First-principles data

BiOSbSr4 in I4mm, #107 was studied in PET-MAD-S 1.6 (machine-learned potential), where its volume per atom equals 31.3 A^3/atom.
As4In2MgSn in I-42m, #121 (P = 2 GPa) was studied in DFT (LDA), where its volume per atom equals 26.6 A^3/atom.
Within rVV10, Se8Sn3Zr in P2/m, #10 is found to have a volume per atom of 27.0 A^3/atom.
Within GFN1-xTB (tight binding), SnGe6C in R3m is found to have a volume per atom of 21.8 A^3/atom.
C2GaInMn6 in Fm-3m, #225 (+2% strain applied along the [001] axis) was studied in HISS, where its volume per atom equals 15.2 A^3/atom.
Within DFT (PBEsol), Ag2AsNbO6 in P-1, #2 is found to have a volume per atom of 14.3 A^3/atom.
Br6K2LuRb in R3, #146 was studied in rev-vdW-DF2, where its volume per atom equals 38.6 A^3/atom.
Within Stillinger-Weber (force field), Cd2SSe in P-4m2, #115 is found to have a volume per atom of 26.2 A^3/atom.